## Sc2In3 (100) surface (space group P4/m), film 17.7 angstroms in thickness
HISS results
work function: 3.92 eV

## TaFe2Pt (space group I-4m2), (100) surface, 5.6 Å film
DFT (r2SCAN) results
work function: 4.57 eV

## RuAsSe (space group P21/c), (001) surface, 14.1 Å film
hybrid DFT (HSE06) results
remark: doubtful
work function: 4.96 eV

## Ru5Rh, (100) film, about 12 Å thick ({10-11} on the underlying hexagonal axes), with Ag for the outermost Ru
hybrid DFT (HSE06) results
work function: 4.86 eV

## Y3Au2Zn (110) surface (space group P4/mmm), film 12.6 angstroms in thickness
DFT (PBEsol) results
work function: 3.44 eV

## Ti2PtAgAl2 (11-20) surface (space group P-6m2), film 4.4 angstroms in thickness
optB88-vdW results
work function: 4.62 eV

## MgRh4Ge6 (001) surface (space group I-42m), film 13.6 angstroms in thickness
r²SCAN+SOC results
work function: 5.07 eV

## SrCuZnGe2 (100) surface (space group P4/nmm), film 4.3 angstroms in thickness
HSE03 results
remark: doubtful
work function: 3.65 eV

## Ru2NiCu (110) surface (space group P4/mmm), film 7.2 angstroms in thickness
vdW-DF3-opt2 results
work function: 5.21 eV

## RhNiAl2 (space group Fm-3m), (110) surface, 4.1 Å film
DFT (PBEsol) results
remark: doubtful
work function: 4.83 eV

## L12 TiCo3 (311) surface (space group Pm-3m), film 6.4 angstroms in thickness
DFT (PBEsol) results
work function: 4.29 eV

## HfAg (001) surface (space group P4/nmm), film 6.5 angstroms in thickness
rev-vdW-DF2 results
work function: 4.20 eV

## Ti2CoGa (110) surface (space group P4/mmm), film 7.8 angstroms in thickness
r²SCAN+rVV10 results
work function: 4.31 eV

## NbW8 (100) surface (space group I4/mmm), film 9.5 angstroms in thickness
HSE12 results
work function: 4.34 eV

## VW4Si3 (101) surface (space group I4/mcm), film 8.6 angstroms in thickness
HISS results
work function: 4.52 eV

## Ta5WMo6 (001) surface (space group Immm), film 20.3 angstroms in thickness
DFT (r2SCAN) results
work function: 4.62 eV

## RhTeBr (space group P3m1), sheet, 4 layers
LDA+SOC results
remark: doubtful
work function: 4.22 eV

## Y3Pt2Ga4 (001) surface (space group C2/m), film 15.4 angstroms in thickness
mTASK results
work function: 3.49 eV

## SrZn2Sn2 (space group P21/m), (100) surface, 9.4 Å film
r²SCAN+rVV10 results
work function: 3.83 eV

## Au2AgCuIn (space group R3m), (11-20) surface, 5.9 Å film
hybrid DFT (HSE06) results
work function: 4.36 eV

## AuCoS2 (10-10) surface (space group R-3m), film 5.7 angstroms in thickness
LDA+U results
work function: 5.55 eV

## BaLa8Ir4 (110) surface (space group C2/m), film 12.3 angstroms in thickness
DFT (r2SCAN) results
work function: 2.57 eV

## TiPdNiSn (space group F-43m), (110) surface, 4.4 Å film
r²SCAN+rVV10 results
work function: 4.53 eV

## ZrTi2SnSe8 (space group C2/m), two-dimensional structure, N = 2 layers
DFT (r2SCAN) results
work function: 5.86 eV